Calculations on a neutral H interstitial in Mg3Zn8Sn (space group P3m1) (36-atom cell) with r²SCAN yield a largest shift of a host atom of 0.126 Å. Calculations on a neutral H_i center in ordered Hf0.8Zr0.2S0.2Se1.8 (space group P3m1) (45-atom cell) with r2SCAN+D3(BJ) yield a largest shift of a host atom of 0.134 Å. Calculations on a neutral V_O center (site 3 of 4) in silver(I) arsenate (space group P-1) (32-atom cell) with r²SCAN yield a largest shift of a host atom of 1.071 Å. With HSE06, we obtain for a neutral H interstitial in PbP2O6 (space group P21/c) (72-atom cell) a largest shift of a host atom of 0.815 Å. Calculations on a neutral C_i center in AlZn (space group P4/nmm) (32-atom cell) with r²SCAN yield a largest shift of a host atom of 0.235 Å. With r²SCAN, we obtain for a neutral Zr_i center in CoZr6As2 (space group P31m) (27-atom cell) a largest shift of a host atom of 1.362 Å. With r²SCAN, we obtain for a neutral Ba interstitial in Ba2ScZrO6 (space group Fm-3m) (30-atom cell) a largest shift of a host atom of 0.639 Å. With r²SCAN, we obtain for a neutral Ca interstitial in Ca5CoO6 (space group C2/m) (36-atom cell) a largest shift of a host atom of 2.479 Å. With r²SCAN, we obtain for a neutral H_i center in SnPb2SrTe4 (space group P4/mmm) (32-atom cell) a largest shift of a host atom of 0.350 Å. Calculations on a neutral O_i center in AgCsC2 (space group P4_2/mmc) (32-atom cell) with HSE06 yield a largest shift of a host atom of 0.904 Å. With r²SCAN, we obtain for a neutral Pt_i center in Pt3RuSr2Ge4 (space group P-4m2) (30-atom cell) a largest shift of a host atom of 2.017 Å. With HSE06, we obtain for a neutral Ga interstitial in SrGa2B2O7 (space group Cmcm) (48-atom cell) a largest shift of a host atom of 1.170 Å.